Calculated properties

| formula | case | functional | remark | result |
|---|---|---|---|---|
| a-SiO₂ | reaction Si-O + H2O → Si-OH + H-O of one molecule with one Si-O bond, one typical bond, r = 1.63 Å, θ(Si–O–Si) = 126°, nearest neighbors of attacked Si: 4 O, of leaving O: 2 Si | rev-vdW-DF2 on r²SCAN+rVV10 geometries | barely checked against measurements; a learned potential made the glass; probably about 0.2 eV too low, to judge by coupled cluster on molecules | transition state energy ETS (referenced to the free gas and pristine glass) 1.31 eV; ΔE‡ relative to the molecule's lowest minimum beside the bond 1.70 eV |
| amorphous Ta2O5 with 4.7 OH per nm² | reaction O-H* + Ru(tmm)(CO)3 → O-Ru(CO)3(tmm·H)* (Ru(tmm)(CO)3 = tricarbonyl(trimethylenemethane)ruthenium) at a full inhibitor layer of bis(dimethylamino)dimethylsilane (bound by SiMe2(NMe2)2 + H* → SiC4H12N* + C2H7N; 3.1 per nm²), 1.27 nm² cell | rev-vdW-DF2//r²SCAN+rVV10 | not checked against measurements; from a constrained structure, not a true saddle; one patch of a glass that a learned potential made; the slab has a lower form; the true top may be higher | transition-state energy relative to the separated reactants 2.40 eV; barrier height measured from the adsorbed state 2.76 eV; ETS(inhibited) − ETS(uninhibited), each at its best site 2.06 eV |